First-principles data

Crystal & Space group & Method & Remark & Density [g/cm³] & expt. \\
\hline
borcarite (Ca4Mg[B4O6(OH)6](CO3)2) & - & r2SCAN+rVV10 & - & 2.82 & density = 2.79 g/cm³ (borcarite, calculated from cell, X-ray) \\
C12H8MoN2O4Zn & P2_1/m, #11 & r2SCAN+rVV10 & elastically unstable & 2.36 & - \\
IrMoO6 & P2_1/c, #14 & r2SCAN meta-GGA & - & 6.27 & - \\
V3MoRh4 & Pmma, #51 & r2SCAN meta-GGA & - & 9.95 & - \\
C14H10N2O5Zn & P2/c, #13 & r2SCAN+rVV10 & - & 1.85 & - \\
C12H14CuO7P2 & C2/c & r2SCAN+rVV10 & - & 1.91 & - \\
Ca3Fe4Si4 & I-43m, #217 & r2SCAN meta-GGA & - & 3.85 & - \\
Rb & I41/amd & r2SCAN meta-GGA & - & 1.46 & Rb (Im-3m): density = 1.53 g/cm³ (at STP) \\
Mn2N & Cmcm, #63 & r2SCAN meta-GGA & - & 6.23 & Mn2N (phase not stated): density = 6.51 g/cm³ (X-ray) \\
Pd4In & C2/m & r2SCAN meta-GGA & elastically unstable & 11.3 & - \\
Dy5Si3B & P6_3/mcm, #193 & r2SCAN meta-GGA & - & 7.54 & - \\
GdCu2Sn2 & P4/nmm, #129 & r2SCAN meta-GGA & - & 8.49 & - \\
C12H8Cl2FeN4 & P2_1/c, #14 & r2SCAN+rVV10 & - & 1.81 & - \\
MnW3(PO4)6 & R3, #146 & r2SCAN+U & - & 4.15 & - \\
bilayer ruthenate Ca3Ru2O7 & - & r2SCAN meta-GGA & - & 4.97 & - \\
CePdIn4 & Cmcm, #63 & r2SCAN meta-GGA & - & 8.21 & - \\